First-principles data

Q: What does r2SCAN+rVV10 give for CoAl5 (space group I4/mcm)?
A: The formation enthalpy is -0.23 eV atom⁻¹.

Task: estimate the GGA-PBEsol result for GeF3 (space group Fm-3m).
Answer: formation enthalpy -2.28 eV atom⁻¹

Q: What does HSE give for KAgC2 (space group P4/mmm) (remark: doubtful: it includes the strain energy of another functional's geometry)?
A: The formation enthalpy is 0.33 eV atom⁻¹.

Q: What does TM give for CrTiWN3 (space group P3m1)?
A: The formation enthalpy is -0.83 eV atom⁻¹.

Task: estimate the SCAN result for ZrPtGe (space group P-6m2) (remark: doubtful: it includes the strain energy of another functional's geometry).
Answer: formation enthalpy -1.17 eV atom⁻¹

Q: What does PET-OMAD-S (machine-learned potential) give for KNbS3 (space group Amm2)?
A: The formation enthalpy is -1.02 eV atom⁻¹.

Q: What does SCAN give for PtGeSi (space group F-43m)?
A: The formation enthalpy is -0.06 eV atom⁻¹.

Task: estimate the r²SCAN result for MoCl3 (space group R-3c) (remark: not the ground state).
Answer: formation enthalpy -1.13 eV atom⁻¹
Measurements on MoCl3 (phase not stated) find a formation enthalpy of -94 kcal/mol, or -1.02 eV/atom.

Q: What does r2SCAN+D3(BJ) give for Nb2Ti2CN (space group Pm)?
A: The formation enthalpy is -1.00 eV atom⁻¹.

Task: estimate the GGA-PBEsol result for CaPbO2S (space group P4mm).
Answer: formation enthalpy -1.55 eV atom⁻¹

Q: What does MACE-MPA-0 (machine-learned potential) give for Cs4Au3Ag (space group Pmm2)?
A: The formation enthalpy is -0.25 eV atom⁻¹.

Task: estimate the r2SCAN+rVV10 result for Ni6SiSb (space group P4/mmm).
Answer: formation enthalpy -0.27 eV atom⁻¹

Q: What does r²SCAN give for NaCd2GaS4 (space group I-42m)?
A: The formation enthalpy is -0.98 eV atom⁻¹.

Q: What does SevenNet-0 (machine-learned potential) give for Ba2N2H (space group C2/c)?
A: The formation enthalpy is -0.59 eV atom⁻¹.

Task: estimate the r2SCAN+SOC result for CsRbAuF6 (space group Cm) (remark: doubtful: it includes the strain energy of another functional's geometry).
Answer: formation enthalpy -2.06 eV atom⁻¹

Task: estimate the LAK result for Re3Sn (space group Pm-3n).
Answer: formation enthalpy 0.71 eV atom⁻¹

Task: estimate the PET-OMat-S (machine-learned potential) result for Mg3ZrIr4 (space group Im-3m).
Answer: formation enthalpy -0.53 eV atom⁻¹

Q: What does GGA-PBEsol give for TeSeO4 (space group C2221)?
A: The formation enthalpy is -0.88 eV atom⁻¹.

Task: estimate the GGA-PBEsol result for KScS2 (space group R-3m).
Answer: formation enthalpy -1.82 eV atom⁻¹

Q: What does optB88-vdW give for ZrV2C (space group P63/mmc) (remark: doubtful: it includes the strain energy of another functional's geometry)?
A: The formation enthalpy is -0.27 eV atom⁻¹.

Task: estimate the optB88-vdW result for Zn3InAlS6 (space group R3).
Answer: formation enthalpy -1.00 eV atom⁻¹

Q: What does HSE give for LiNiP (space group P4/nmm) (remark: doubtful: it includes the strain energy of another functional's geometry)?
A: The formation enthalpy is -0.59 eV atom⁻¹.

Task: estimate the DFT-LDA result for Ca2CdZnO4 (space group I-42m) (remark: doubtful: it includes the strain energy of another functional's geometry).
Answer: formation enthalpy -2.31 eV atom⁻¹

Task: estimate the RPA@r2SCAN result for GaAg3 (space group Pm-3m).
Answer: formation enthalpy 0.01 eV atom⁻¹